formula; symmetry; functional; wavenumber of the most intense infrared band [1/cm]; IIR of the strongest band [km/mol]; ΣI_IR [km/mol]; maximum polar LO phonon wavenumber [1/cm]; observed
CaGa2Sb2O7; R32; r2SCAN; 612; 1957; 7162; 895; -
Fe2ScSnO6; P1; r2SCAN+U and HSE06; 278; 1400; 9041; 701; -
CaLaGa3OS6; P2_1; r2SCAN; 419; 533; 5414; 648; -
Ba2PbB6O12; R-3c; r2SCAN; 1251; 6954; 18074; 1504; -
WTe2; R3m; r2SCAN+rVV10 and r2SCAN; 200; 114; 126; 246; -
51R-SiC; R3m; r2SCAN; 801; 1613; 2592; 978; SiC (phase not stated): zone-centre LO phonon = 970 cm⁻¹ (infrared lattice spectrum)
AlW2MoO8; P2/c; r2SCAN+U and HSE06; 317; 2008; 14466; 824; -
BaSrAuP; F-43m; r2SCAN+rVV10 and r2SCAN; 154; 2545; 2598; 221; -
BaCa2Sb2; P-3m1; r2SCAN+rVV10 and r2SCAN; 175; 560; 1049; 206; -
Cu3Mo2O9; Pnma; r2SCAN and HSE06; 693; 1738; 9639; 1013; -
BaYSi4N7; P6_3mc; r2SCAN; 787; 3680; 16606; 1055; -
Sr2BiV3O11; P-1; r2SCAN; 783; 3142; 15833; 985; -
Ba4MnSn3O12; Im-3m; r2SCAN+U and HSE06; 238; 9043; 19988; 729; -
La2Si3O9; C2/m; r2SCAN; 753; 1040; 12782; 1094; -
Bi12MnO20; C2; r2SCAN+U and PBEsol+U; 314; 1987; 34769; 706; -
K2ZnH4; Pnma; r2SCAN; 626; 1176; 6940; 1591; -
V2Te2O9; Fdd2; r2SCAN; 637; 2350; 15246; 1009; -
AlGeP; P3m1; r2SCAN; 429; 534; 1057; 473; -
Ba3SrCa2S6; C2/m; r2SCAN+rVV10 and r2SCAN; 183; 1214; 4778; 299; -
Y2ZrO5; Pnma; r2SCAN; 309; 1668; 7787; 674; -
SrMgZnF6; P-31c; r2SCAN; 376; 670; 2043; 529; -
Ba3MnSb2O9; C2/c; r2SCAN+U and HSE06; 294; 1278; 9670; 722; -
RuTa2O7F; Cmmm; r2SCAN and HSE06; 178; 10418; 34020; 864; -
UO2F2; R-3m; r2SCAN+rVV10 and r2SCAN; 246; 821; 1755; 1054; -
ScIn2CrS6; R3; r2SCAN and PBEsol+U; 290; 1856; 6336; 361; -
Zr(SO4)2; Pnma; r2SCAN; 996; 2020; 12711; 1359; -
KMgP3O9; P-6c2; r2SCAN; 1262; 1924; 8884; 1351; -
α-VO(SO4); -; r2SCAN+U+rVV10 and HSE06; 1085; 3367; 6269; 1248; -
Ba2SrMoO6; I4/m; r2SCAN; 530; 3547; 11571; 702; -
beta-AlF3; -; r2SCAN; 654; 241; 1431; 797; -
K2PtSe2; Immm; r2SCAN+rVV10 and r2SCAN; 217; 140; 423; 233; -
SrVMoO6; P1; r2SCAN+U and HSE06; 577; 1401; 10145; 862; -